First-principles data

B3PW91 predicts that cubic Cs3NaS in Pm-3m, #221 (on the lattice of Cs3NaSe) has a calculated direct band gap of 1.412 eV.
PBEsol+DMFT gives tetragonal LaRhAs in I41md, #109 (-2.25% biaxial strain in the (001) plane) a long-time d-shell moment in the paramagnet (maximum over sites) of 0.071 μB, an instantaneous d-shell moment (maximum over sites) of 1.176 μB and a quasiparticle mass enhancement of 1.072.
RPA@r2SCAN gives cubic Ca2AgSi in Fm-3m, #225 an E_form of -0.3 eV/atom.
DFT (PBEsol) gives CaBeSe2 in I-42d a frequency of the lowest Γ-point optical mode (negative values denote imaginary frequencies) of 51.46 cm⁻¹, an average high-frequency dielectric constant of 6.573, a direction-averaged n(0) of 2.564 and a birefringence Δn (ne − no) of -0.092.
r2SCAN+rVV10 predicts that orthorhombic MgMn2Au2Sn in Imm2, #44 (remark: not the ground state) has a DOS near EF (about ±0.4 eV) of 0.458 states/eV per atom, a DOS spin polarization near EF of -39.14 % and a maximum atom-resolved spin moment of 4.136 μB.
DFT (PBEsol) predicts that tetragonal Sc2HfCu in P4/mmm, #123 has a frequency of the lowest Γ-point optical mode (negative values denote imaginary frequencies) of 105.7 cm⁻¹.
PBEsol+SOC predicts that orthorhombic BaCu3O4 in Cmmm, #65 has a net magnetization of 0.1 μB/atom.
DFT (PBEsol) predicts that BeTe in F-43m has a V/N of 22 Å³ per atom.
DFT (PBEsol) predicts that tetragonal Ca2PtH4 in I4/mmm, #139 has a compression modulus of 59 GPa.
DFT (PBEsol) gives ZrNbAlC in P-3m1 a compression modulus of 154 GPa.
DFT (PBEsol) gives SrCaGa in P4/nmm (remark: without LO-TO splitting) a top zone-centre optical mode of 210 cm⁻¹.
hybrid DFT (HSE06) predicts that monoclinic Ga3BNSb3 in Cm, #8 has a calculated band-gap energy of 0.0 eV.
DFT (LDA) gives tetragonal Ti3Fe2Zn in P4/mmm, #123 (at 2.5 GPa) a V/N of 13 Å³ per atom.
DFT (PBEsol) predicts that monoclinic Ta2Ru2NiCo3 in C2/m, #12 has a frequency of the lowest Γ-point optical mode (negative values denote imaginary frequencies) of 72.24 cm⁻¹, an electron-phonon coupling strength λ of 0.343 and an electronic MFP λe (T = 300 K) of 5.243 nm.
DFT (LDA) gives ZnInNO in Pmc21 (remark: without LO-TO splitting) a top zone-centre optical mode of 587 cm⁻¹.
DFT (PBEsol) gives monoclinic AlGa2PO7 in Cm, #8 a GH of 68.50 GPa, a VRH Young's modulus of 180.8 GPa, an ω_max(Γ) of the simulation cell of 1137 cm⁻¹, an E_mix (ref. Al3PO7 and Ga3PO7, both R3m) of 1.512 meV/atom, a Poisson's ratio (Hill) of 0.320 and a polycrystalline P-wave velocity of 7.727 km/s.